amorphous InGaZnO4 of low density (4.75 g/cm³), O atom (bonded to 2 Ga and 1 Zn; 2.92 Å from the defect) at interstitial H (charge -1; as a hydroxyl; nearest metals Ga at 2.4 Å, In at 2.5 Å, In at 2.6 Å, In at 2.8 Å and Ga at 3.0 Å)
functional: r²SCAN
remark: not checked against measurements; a learned potential made the glass; it may ionize in a larger cell; metals trap two of the electrons, and in HSE06 such forms are almost never as stable as charge +1; without the cell's charged background, about 0.2 eV higher per unit of positive charge; with the core hole its sign may differ
initial-state O 1s binding-energy shift (relative to its element's mean in the defect-free film): 0.45 eV
initial-state O 1s binding-energy shift (relative to the same atom without the defect): -0.02 eV